First-principles data

Task: estimate the vdW-DF3-opt2 result for NaAu3ZrTe4 [Imm2, No. 44].
Answer: relative energy E_rel (reference: P-43m ordering) 57.79 meV per atom

Q: What does PBE0 give for Ag3VSe4 [P-42m, No. 111] (remark: doubtful: it includes the strain energy of another functional's geometry)?
A: The relative energy E_rel (reference: P-43m ordering) is 56.76 meV per atom.

Q: What does r²SCAN give for Au3TaSe4 [Imm2, No. 44]?
A: The relative energy E_rel (reference: P-43m ordering) is 109.6 meV per atom.

Q: What does revTPSS give for Au3NbTe4 [Ima2, No. 46] (remark: doubtful: it includes the strain energy of another functional's geometry)?
A: The relative energy E_rel (reference: P-43m ordering) is 151.2 meV per atom.

Task: estimate the HSE result for Hg3ZnS4 [Amm2] (Imm2 order).
Answer: relative energy E_rel (reference: P-43m ordering) 10.09 meV per atom